Formula; Space group; Case; Functional; Result
CrGe; P2₁3; (001) in-plane biaxial strain of +0.5%; DFT-r2SCAN; "density 7.387 g cm⁻³; mean nearest-neighbour distance 2.473 Å; shortest Ge–neighbor distance in the first coordination shell 2.473 Å; longest center-to-vertex distance in the Ge coordination polyhedron 2.991 Å; perpendicular strain ε⊥ along the (001) normal -0.238 %"
K₃HCl₂; P3̄m1; -; DFT-r2SCAN; mean atomic volume 28.6 Å^3/atom
WRhNi₄; F4̄3m; -; DFT-PBEsol; bulk resistivity at room temperature 30.1 micro-ohm cm
Li2O; Fm-3m; -; DFT-PBEsol; theoretical direct band gap 5.389 eV